DFT results

Task: estimate the DFT (r2SCAN) result for an O atom (bonded to 2 In and 2 Zn; 3.12 Å from the defect) at interstitial H (charge +1; as a hydroxyl; nearest metals Zn at 2.2 Å, In at 2.5 Å, In at 2.6 Å, Ga at 2.6 Å and In at 2.7 Å) in amorphous InGaZnO4 (remark: not checked against measurements; a learned potential made the glass; without the cell's charged background, about 0.2 eV higher per unit of positive charge; with the core hole its sign may differ).
Answer: O 1s XPS binding energy shift (initial-state approximation) referenced to the mean of all O sites in the defect-free film 0.12 eV and change in the atom's initial-state O 1s binding energy on introducing the defect 0.04 eV